{"formula": "4H-SiC", "sg": "P63mc, No. 186", "case": "diffusion of the B_Si-V_Si complex, path: the lowest for long-range travel within one plane, charge -2", "xc": "DFT (PBEsol)", "remark": "a rival form or path lies close; the pair may not be bound; not checked against measurements", "migration volume (positive if pressure raises the barrier) [Å³]": -0.6}
{"formula": "m-HfO2", "case": "Sn_i diffusion, path: the lowest for long-range travel within one plane, charge +4", "xc": "HSE06 hybrid DFT", "remark": "a rival form or path lies close; not checked against measurements", "migration volume (positive if pressure raises the barrier) [Å³]": 8.3, "slope of the migration barrier with tensile biaxial strain in the (001) plane [meV/%]": -106, "slope of the migration barrier with tensile strain under uniaxial stress along [100] [meV/%]": -84}
{"formula": "C", "sg": "Fd-3m", "case": "Co migration by the interstitial mechanism, path: the lowest for long-range travel, charge 0", "xc": "DFT (PBEsol)", "remark": "a rival form or path lies close; the same calculation in r2SCAN missed its lab check", "migration volume (positive if pressure raises the barrier) [Å³]": -0.6, "slope of the migration barrier with tensile biaxial strain in the (001) plane (minimum over orientations) [meV/%]": -1, "slope of the migration barrier with tensile biaxial strain in the (001) plane (maximum over orientations) [meV/%]": 59, "slope of the migration barrier with tensile strain under uniaxial stress along [110] (minimum over orientations) [meV/%]": -229, "slope of the migration barrier with tensile strain under uniaxial stress along [110] (maximum over orientations) [meV/%]": 228}